Co2Pt2NiAl5 (space group Amm2), uniaxial [010] strain of +1.2% by PBEsol -> magnetic moment 0.03 μB per atom
Sn5Ge6C (space group P3m1) by MS2 -> 589 nm reflectivity 43.45 %, 589 nm refractive index 4.080, optical constant k at λ = 589 nm 1.748, 193 nm refractive index 0.726, optical constant k at λ = 193 nm 2.286